[r²SCAN] InAl5N4Sb2 (R3): ΔEf = -0.60 eV/atom
[MACE-MPA-0 (machine-learned potential)] CdScAlSe3Te (P1): ΔEf = -0.91 eV/atom
[GGA-PBEsol] Ba4CaS5 (R-3m): ΔEf = -2.14 eV/atom
[r2SCAN+SOC] TiTaMo2 (F-43m): ΔEf = -0.06 eV/atom
[rev-vdW-DF2] InGa4As5 (R3m) (remark: doubtful: it includes the strain energy of another functional's geometry): ΔEf = -0.25 eV/atom
[GGA-PBEsol] Cs2NaAsBr5Cl (I4mm): ΔEf = -1.41 eV/atom
[PET-MAD-S 1.6 (machine-learned potential)] CsLiPdH2 (I4mm): ΔEf = -0.21 eV/atom
[MS0] Ru3Al2Si (Cmmm): ΔEf = -0.77 eV/atom
[LDA] Zn4S2SeTe (I-42m): ΔEf = -0.71 eV/atom
[r2SCAN+SOC] Hf3TiGa4Sb4 (I4mm): ΔEf = -0.36 eV/atom
[r2SCAN+SOC] ZrTi2AlIn2 (I4/mmm): ΔEf = -0.36 eV/atom
[HSE06] NiAu4Cu (P4/mmm): ΔEf = 0.04 eV/atom
[vdW-DF3-opt2] AgSiSb (R3m): ΔEf = 0.30 eV/atom
[HSE06] CaMnSn (P4/nmm): ΔEf = -0.54 eV/atom
[LDA] TiPd2Sb (P4/mmm): ΔEf = -0.53 eV/atom
[optB88-vdW] magnesium indium oxide (Cmcm) (remark: doubtful: it includes the strain energy of another functional's geometry): ΔEf = -2.04 eV/atom
[HSE06] Mg2Pd (I4/mcm) (remark: doubtful: it includes the strain energy of another functional's geometry): ΔEf = -0.64 eV/atom
[GGA-PBEsol] Ga4PN3 (Pm-3m): ΔEf = 0.24 eV/atom
[RPA@r2SCAN] WGaAl2 (I4/mmm): ΔEf = -0.06 eV/atom
[PET-OMat-S (machine-learned potential)] Au3AsTe4 (I-42m): ΔEf = -0.01 eV/atom
[LDA] Zr5Li (P4/mmm) (remark: doubtful: it includes the strain energy of another functional's geometry): ΔEf = 0.12 eV/atom
[RPA@r2SCAN] RbNa2BN2 (I4/mmm): ΔEf = -0.63 eV/atom
[GGA-PBEsol] Cd2HgS2Te (Imm2): ΔEf = -0.41 eV/atom
[SCAN+rVV10] Ge2Si3C2 (R3m) (remark: doubtful: it includes the strain energy of another functional's geometry): ΔEf = 0.41 eV/atom
[PBEsol+D3(BJ)] Ga5PAs4 (I-4m2): ΔEf = -0.29 eV/atom
[HSE06] CaNb2Ir2 (I4/mmm): ΔEf = -0.55 eV/atom
[HSE06] CdHgSe2 (P4/mmm): ΔEf = -0.35 eV/atom
[r2SCAN+SOC] SrMgPd2Zn (I-4m2): ΔEf = -0.57 eV/atom
[HSE06+D3(BJ)] C2F4S2 (P21/c) (remark: doubtful: it relaxed to a cell whose proportions differ from the given one's by over 8%): ΔEf = -1.02 eV/atom
[LDA] Mg3Rh2PtIn3 (P-62m): ΔEf = -0.49 eV/atom
[r2SCAN+SOC] TiNb2Ru3 (P4/mmm): ΔEf = -0.44 eV/atom
[GGA-PBEsol] GaAlTeSSe (P1): ΔEf = -0.60 eV/atom